SrFe2O3 (space group Cmmm) | DFT-PBEsol | ΔHf -1.62 eV/atom
Fe6CoPtNi2 (space group P4mm) | DFT-PBEsol | ΔHf -0.01 eV/atom
NbTiSiGe (space group Pmmm) | DFT-PBEsol | ΔHf -0.47 eV/atom
ZrWC2 (space group P-6m2) | DFT-PBEsol | ΔHf -0.16 eV/atom
RbLaSn2O6 (space group I-42m) | SevenNet-l3i5 (machine-learned potential) | ΔHf -2.04 eV/atom
In2AlAsSb2 (space group I-4m2) | PET-OMAD-S (machine-learned potential) | ΔHf -0.12 eV/atom
CoNiCuGa (space group F-43m) | RPBE | ΔHf -0.05 eV/atom
MgZnO2 (space group R-3m) | DFT-PBEsol (remark: doubtful: it includes the strain energy of another functional's geometry) | ΔHf -2.17 eV/atom
Si2GeO6 (space group C2) | DFT-r2SCAN | ΔHf -2.62 eV/atom
KSb2NbO6 (space group P4mm) | DFT (LDA) (remark: doubtful: it includes the strain energy of another functional's geometry) | ΔHf -1.96 eV/atom
FeNbS4 (space group Cmmm) | DFT-PBEsol (remark: doubtful: it includes the strain energy of another functional's geometry) | ΔHf -0.72 eV/atom
Hf3S4Se2 (space group P-3m1) | DFT-r2SCAN (remark: doubtful: it includes the strain energy of another functional's geometry) | ΔHf -1.72 eV/atom
Hf2NbO6 (space group P-3m1) | DFT-PBE (remark: doubtful: it includes the strain energy of another functional's geometry) | ΔHf -3.07 eV/atom
TaNbO5 (space group Cmmm) | DFT-PBEsol | ΔHf -2.65 eV/atom
NaAg2PS4 (space group P-42c) | PBE+D4 | ΔHf -0.49 eV/atom
HfTiNbN3 (space group P3m1) | PET-MAD-S 1.6 (machine-learned potential) | ΔHf -1.69 eV/atom
Ta8C3N5 (space group Pmmm), Pmmm order with 58% unlike pairs | DFT-PBE | ΔHf -0.81 eV/atom
InB3N4 (space group Pmm2) | PET-MAD-S 1.6 (machine-learned potential) (remark: doubtful: it includes the strain energy of another functional's geometry) | ΔHf -0.17 eV/atom
Pb2F3Cl (space group R3m) | DFT-PBE | ΔHf -2.06 eV/atom
Bi3Te2Se (space group P-3m1) | PBE+D4 | ΔHf -0.24 eV/atom
Mg3SeTe2 (space group Imm2) | DFT (LDA) | ΔHf -0.93 eV/atom
GaAl3O6 (space group R32) | DFT-PBE | ΔHf -2.70 eV/atom
InAl2N3 (space group Cm) | DFT-PBEsol | ΔHf -0.95 eV/atom
WSnS4 (space group Imma) | MACE-MPA-0 (machine-learned potential) | ΔHf -0.41 eV/atom
cubic ferrosoferric oxide | AM05 (remark: doubtful: it includes the strain energy of another functional's geometry) | ΔHf -1.16 eV/atom; vs experiment: formation enthalpy = -1118.4 kJ/mol (magnetite, 298.15 K)
MgZn2S2Se (space group P3m1) | DFT-PBEsol | ΔHf -0.95 eV/atom
Sr2ZrNbO6 (space group P4/mmm) | DFT-r2SCAN | ΔHf -3.30 eV/atom
Sn2Ge2SeTe3 (space group Pm) | r2SCAN+rVV10 | ΔHf -0.18 eV/atom
rock-salt titanium mononitride (space group Fm-3m) | MACE-MPA-0 (machine-learned potential) | ΔHf -1.78 eV/atom; vs experiment: formation enthalpy = -336.6 kJ/mol, or -1.744 eV/atom (face-centred cubic, 298 K)
TaMnFe4 (space group P6_3mc) | rSCAN (remark: doubtful: it includes the strain energy of another functional's geometry) | ΔHf -0.04 eV/atom
Hf2SnSiO8 (space group I-4m2) | DFT-r2SCAN (remark: doubtful: it includes the strain energy of another functional's geometry) | ΔHf -3.04 eV/atom
AlTaO4 (aluminium tantalate) (space group P-4m2) | DFT-r2SCAN | ΔHf -2.98 eV/atom